Calculated properties

## Nb3Zn [Pm-3m, No. 221]
r2SCAN results
mean atomic volume: 17.0 Å³ per atom